Within r²SCAN, interstitial B (B_i) in chromium dinitride [P63/mmc, hexagonal] (remark: with the framework broken) is found to have a B binding energy (one added atom) of -4.32 eV.

a Ti3Mn2O8(100) slab [C2/m, monoclinic] (atoms: as cut) was studied in r2SCAN+U+rVV10, where its depth of the valence band maximum below the vacuum level in semilocal DFT equals 3.09 eV and its semi-local DFT electron affinity (EA) equals 0.92 eV.

Interstitial He (He_i) in Zr8N7 [C2/m, monoclinic] was studied in r²SCAN, where its He binding energy (one added atom) equals -3.18 eV, its volume change on inserting one He atom equals 4.0 Å³ and its difference in total cell magnetic moment (with minus without one interstitial He atom) equals 0.00 Bohr magnetons.

Nb16SnSr7O32 [Cm, monoclinic] was studied in r2SCANh, where its theoretical band gap with SOC equals 1.00 eV, its calculated density equals 6.08 g cm⁻³ and its formation energy with respect to competing phases equals 36 meV/atom.